Calculated properties

Formula & System & Functional & Remark & Result \\
\hline
surface reaction Hf(NH)Br2(ads) + H(ads) → Hf(NH)Br(ads) + HBr(ads) on Hf/N-terminated HfN(100) & - & RPBE//rev-vdW-DF2 & freeing the products takes more than this barrier; the path's real top is probably higher; only an estimate, as no saddle converged; a reactant or product has no intact minimum & activation barrier from the separately adsorbed reactants 2.72 eV \\
a single Au adatom on Fe(100) & - & RPBE & - & energy change on exchange with a surface atom 0.596 eV \\
a-InGaO (In:Ga = 2:1) & In atom (with a share of the trapped electrons; neighbours O at 2.19, 2.22, 2.26, 2.29 and 2.64 Å; nearest metal Ga at 2.66 Å; 1.75 Å from the defect) at an O vacancy (charge 0; the missing O was bonded to 1 In and 2 Ga; nearest metals In at 1.8 Å, Ga at 1.8 Å, Ga at 2.7 Å, Ga at 3.0 Å and In at 3.6 Å) & LAK on r2SCAN geometries & such values missed their lab check, which had only other elements; a learned potential made the glass; the structure isn't a minimum in HSE06; it may ionize in a larger cell & quadrupole coupling C_Q of ¹¹⁵In 284 MHz; field-gradient asymmetry η 0.49 \\
Cr on Mo's site beside an adatom of H in free-standing monolayer 2H-MoTe2 & - & HSE06 & a charge is only barely stable & most stable charge with Fermi level in mid gap 0.00 e; highest stable charge 1 e; lowest stable charge -2 e \\